According to PBEsol, an yttrium-for-strontium substitution in Sr3FeN3 (P63/m, #176) (1 in 12) has a substitution energy of -0.73 eV.